DFT results

According to r²SCAN+rVV10, CO2 adsorbed on the clean Cu(100) surface (coverage 0.99 per nm², intact) has a shortest nonbonded distance from adsorbate O to surface Cu of 3.03 Å and a largest change in C-O bond length on adsorption of 0.002 Å.